At the RPBE//rev-vdW-DF2 level, SiFI₂* → SiI₂* + F* on the Si-terminated (101̄1) surface of hexagonal MoSi₂ (remark: an adsorbate has partly split) shows an activation energy from the adsorbed reactant of 0.77 eV.
According to transition-state theory on optB88-vdW//r2SCAN+rVV10 (no better than guessing on published processes), the initial uptake of Ge2H6 with no inhibitor on Si0.5Ge0.5(100)-(2×1), with one Cl on each dimer atom versus amorphous SiO2 with 4.1 OH per nm² (precursor at 10 Pa) (remark: r2SCAN+rVV10 missed its lab check on sticking probabilities; first steps on ideal surfaces, not a film's selectivity; one patch of a glass that a learned potential made; the limits are for a further step that takes 1 s or no time; the slab has a lower form; this approach missed its lab check on selectivity; uptake on Cl-terminated SiGe may be too low) has a lower bound of the base-10 logarithm of the relative uptake rate on chlorine-terminated SiGe versus SiO₂ at 400 °C of -6.6, a lower bound of the base-10 logarithm of the relative uptake rate on chlorine-terminated SiGe versus SiO₂ at 500 °C of -7.5, a lower bound of the base-10 logarithm of the relative uptake rate on chlorine-terminated SiGe versus SiO₂ at 600 °C of -8.2, a high end of the range of log10 uptake rate ratios for Cl-capped SiGe over SiO₂ at 400 °C of 0.2, a high end of the range of log10 uptake rate ratios for Cl-capped SiGe over SiO₂ at 500 °C of 0.2 and a high end of the range of log10 uptake rate ratios for Cl-capped SiGe over SiO₂ at 600 °C of 0.2.